First-principles data

* BiSbSeTe2, sheet: r2SCAN (remark: doubtful) ionization potential 5.48 eV
* Au2BrF (No. 109): PBE+D3(BJ) min. optical phonon freq. at Γ (imag. as negative) 45.31 cm⁻¹
* Hf3MoN2 (No. 9): r2SCAN+D3(BJ)-ATM calculated E_gap 0.00 eV
* AgTa3W4 (No. 6): SevenNet-0 (machine-learned potential) cell volume per atom 16.9 Å3/atom